Computed values

compound  system  functional  remark  ¹⁷O quadrupole coupling C_Q (eQV_zz/h) [MHz]  EFG asymmetry parameter η
amorphous InGaZnO₄ generated with a cooling rate of 270 K/ps  O atom (neighbours In at 2.03 Å (which has 5 O), In at 2.07 Å (5 O), In at 2.10 Å (6 O); 2.58 Å from the defect) at an O vacancy holding one H (charge +1; as H on metal; the missing O was bonded to 1 In and 3 Zn; nearest metals Zn at 1.9 Å, Zn at 2.3 Å, In at 2.6 Å, Zn at 2.9 Å and Ga at 3.2 Å)  LAK on r²SCAN geometries  such values missed their lab check; a learned potential made the glass; includes a lasting rearrangement of the glass  4.75  0.32